{"compound": "InGaPAs", "space_group": "R3m", "system": "(11-20) surface, 8.3 Å film", "method": "r²SCAN+D3(BJ)", "γ_surf [J/m²]": 0.83}
{"compound": "Ti₃Co₂NiSi₃ (110)", "space_group": "#38", "system": "6.9 Å film", "method": "DFT-PBE", "remark": "doubtful: it includes the strain energy of another functional's geometry", "γ_surf [J/m²]": 2.57}
{"compound": "Al₂PAs (11-20)", "space_group": "#160", "system": "7.9 Å film", "method": "DFT (r2SCAN)", "remark": "doubtful: it includes the strain energy of another functional's geometry", "γ_surf [J/m²]": 0.91}
{"compound": "HfMoAs₄ (010)", "space_group": "#8", "system": "6.7 Å film", "method": "DFT (r2SCAN)", "remark": "doubtful: it includes the strain energy of another functional's geometry", "γ_surf [J/m²]": 1.53}
{"compound": "Li₅Cl₃Br₂ (11-20)", "space_group": "#166", "system": "5.4 Å film", "method": "DFT (LDA)", "γ_surf [J/m²]": 0.46}
{"compound": "chalcopyrite CuInSe2", "space_group": "I-42d", "system": "(110) surface, 4.1 Å film", "method": "DFT-PBEsol", "γ_surf [J/m²]": 0.36}
{"compound": "tetragonal germanium dioxide (101)", "system": "9.7 Å film", "method": "MACE-MPA-0 (machine-learned potential)", "γ_surf [J/m²]": 1.41}
{"compound": "delta-titanium hydride (110)", "space_group": "#225", "system": "10.8 Å film", "method": "DFT-PBEsol", "γ_surf [J/m²]": 1.91}
{"compound": "WMo (010)", "space_group": "#65", "system": "9.0 Å film", "method": "EAM (force field)", "γ_surf [J/m²]": 2.38}
{"compound": "NbSiC₂ (10-10)", "space_group": "#186", "system": "8.2 Å film", "method": "PET-MAD-S 1.6 (machine-learned potential)", "γ_surf [J/m²]": 1.75}
{"compound": "WMo₆ (11-20)", "space_group": "#148", "system": "11.7 Å film", "method": "EAM (force field)", "γ_surf [J/m²]": 2.40}
{"compound": "zinc-blende GaSb", "space_group": "F-43m", "system": "(110) surface, 8.6 Å film", "method": "DFT-PBEsol", "γ_surf [J/m²]": 0.56}
{"compound": "CSi₂ (100)", "space_group": "#44", "system": "6.4 Å film", "method": "RPBE", "γ_surf [J/m²]": 1.51}
{"compound": "Ga₂AlN₃ (010)", "space_group": "#44", "system": "9.5 Å film", "method": "MACE-MPA-0 (machine-learned potential)", "γ_surf [J/m²]": 1.59}
{"compound": "SrCa₂MgPb₂ (100)", "space_group": "#31", "system": "5.1 Å film", "method": "DFT-PBE", "γ_surf [J/m²]": 0.46}
{"compound": "Co₃Si₂ (11-20)", "space_group": "#187", "system": "5.6 Å film", "method": "MACE-MPA-0 (machine-learned potential)", "γ_surf [J/m²]": 1.86}
{"compound": "Li₂ZnGe (110)", "space_group": "#216", "system": "4.3 Å film", "method": "PBE+D3(BJ)", "remark": "doubtful: it includes the strain energy of another functional's geometry", "γ_surf [J/m²]": 0.97}
{"compound": "Al₃Ag (111)", "space_group": "#221", "system": "9.4 Å film", "method": "PET-MAD-S 1.6 (machine-learned potential)", "γ_surf [J/m²]": 0.85}
{"compound": "Ba₂LaTaO₆ (010)", "space_group": "#12", "system": "12.1 Å film", "method": "DFT-PBE", "remark": "doubtful: it includes the strain energy of another functional's geometry", "γ_surf [J/m²]": 1.10}
{"compound": "BeFeCoSi (110)", "space_group": "#216", "system": "7.5 Å film", "method": "SevenNet-0 (machine-learned potential)", "γ_surf [J/m²]": 1.97}
{"compound": "rhombohedral bismuth (11-20)", "system": "6.9 Å film", "method": "DFT (LDA)", "remark": "doubtful: it includes the strain energy of another functional's geometry", "γ_surf [J/m²]": 0.52, "measured": "Bi (phase not stated): mean surface energy 0.55 J/m² (523 K, approximate value)"}
{"compound": "SrBiSbO6", "space_group": "P312", "system": "(11-20) surface, 8.2 Å film", "method": "PBE+D3(BJ)", "remark": "doubtful: it includes the strain energy of another functional's geometry", "γ_surf [J/m²]": 1.33}
{"compound": "YPt₂Si₂ (100)", "space_group": "#129", "system": "6.3 Å film", "method": "rev-vdW-DF2", "remark": "doubtful: it includes the strain energy of another functional's geometry", "γ_surf [J/m²]": 1.63}
{"compound": "Cs₂ClI (11-20)", "space_group": "#166", "system": "10.0 Å film", "method": "PW91", "remark": "doubtful: it includes the strain energy of another functional's geometry", "γ_surf [J/m²]": 0.13}